an Al vacancy near the interface of SiO2 on the polar faces of Al0.25Ga0.75N, 1.4 Å into the Al0.25Ga0.75N from interface 2, the N face, (000-1), of Al0.25Ga0.75N against SiO2, at a site bonded to 4 N
functional: HSE06
remark: one site in one model; the defect moves or rebonds away from this site; includes a wider rearrangement of the stack; not converged with the cell's size; this method missed its lab check
trap energy ET − EV for the +2/+1 transition, with respect to the a-SiO2 valence band: 2.14 eV
thermodynamic transition level (+2/+1), energy below the conduction band minimum of amorphous SiO2: 5.33 eV

V_Ga near the interface of SiO2 with the (1-100) face of GaN, 0.6 Å into the GaN from interface 2, at a site bonded to 3 N + 1 O
functional: HSE06
remark: one site in one model; a metastable level; includes a wider rearrangement of the stack; the carrier is trapped on other atoms nearby; not converged with the cell's size; this method missed its lab check
trap energy ET − EV for the +2/+1 transition, with respect to the a-SiO2 valence band: 1.90 eV
thermodynamic transition level (+2/+1), energy below the conduction band minimum of amorphous SiO2: 5.57 eV

silicon vacancy close to the interface between a SiO2 overlayer and 4H-SiC(11-20), 3.8 Å into the 4H-SiC from interface 1, at a site bonded to 4 C
functional: HSE06
remark: one site in one model; this method missed its lab check
trap energy ET − EV for the -2/-3 transition, with respect to the a-SiO2 valence band: 5.28 eV
thermodynamic transition level (-2/-3), energy below the conduction band minimum of amorphous SiO2: 2.20 eV